Simulation summary

compound & system & functional & remark & ε(+3/+2) − E$_{VBM}$, a-InGaZnO$_4$ [eV] & ε(+2/-1) − E$_{VBM}$, a-InGaZnO$_4$ [eV] \\
\hline
model 2 of the a-SiO$_2$/a-InGaZnO$_4$ interface with a nearby O vacancy and added N & 1.3 Å deep in a-InGaZnO$_4$, measured from interface 2 & r2SCAN & one site in one model; the glass itself may hold the carrier; includes a wider rearrangement of the stack; the same calculation in HSE06 missed its lab check & 0.71 & 1.14 \\